Simulation summary

Formula & Symmetry & System & Method & Result \\
\hline
Mg₃Te₂Se₂ & No. 14 & gap: HSE06, wavelength: 589, thickness: 500 & r²SCAN with independent particles and HSE06's gap, at 589 nm & index of refraction at λ = 589 nm (if hν is below the direct bandgap) 2.58; birefringence Δn at 589 nm for a photon energy below the direct gap 0.212 \\
magnesium nickel oxide (MgNiO₂) & No. 123 & - & HSE06, on the structure from r²SCAN+U, of the electrons alone, at long wavelengths & optical index n 2.020; refractive index anisotropy (Δn) 0.006 \\
K₄PdAu₅ intermetallic & No. 12 & - & r²SCAN & enthalpy of formation -0.32 eV atom⁻¹ \\
CuAu3O6 & P1 & - & r²SCAN & D_calc 10.02 g/cm3; decomposition energy ΔE_d (compound minus competing phases) 37 meV atom⁻¹; cohesive energy E_c 3.35 eV atom⁻¹ \\